DFT results

beta-Si3N4, Ir_Si, μ_tot(q = 0) = 1 μB, μ_tot(q = -1) = 2 μB by DD-r²SCAN (remark: the spin is unsure; from an extrapolated curve; such barriers missed their lab check, and real ones can be far lower) -> ΔE_b for hole capture, q = -1 (classical, from potential energy curves along the configuration coordinate) 2.13 eV
ordered Hf0.5Zr0.5O2 (Pc), W_Hf, μ_tot(q = -5) = 1 μB, μ_tot(q = -6) = 0 μB by DD-r²SCAN (remark: one charge is never the lowest (negative U); the same atoms are lower as another defect; a lower electronic state was found; an unsure charge correction; such barriers missed their lab check, and real ones can be far lower) -> height of the crossing point above the initial-state minimum in the configuration coordinate diagram, electron capture at q = -5 0.23 eV, Marcus barrier for conduction-band electron capture by the -5 charge state 0.13 eV
zinc-blende GaAs (F-43m), interstitial Ir, net spin 2 μB at charge +1 and 1 μB at charge 0, in a metastable form at charge +1 by DD-r²SCAN (remark: the spin is unsure; from an extrapolated curve; such barriers missed their lab check, and real ones can be far lower) -> ΔE_b for hole capture, q = 0 (classical, from potential energy curves along the configuration coordinate) 0.01 eV
monoclinic HfO2 (P21/c), C on O's site, on the O site with 4 Hf neighbours at a mean 2.20 Å, net spin 1 μB at charge +1 and 0 μB at charge 0, in a metastable form at charge +1 by DD-r²SCAN (remark: one charge is never the lowest (negative U); such barriers missed their lab check, and real ones can be far lower) -> height of the crossing point above the initial-state minimum in the configuration coordinate diagram, electron capture at q = +1 0.96 eV, Marcus barrier for conduction-band electron capture by the +1 charge state 0.80 eV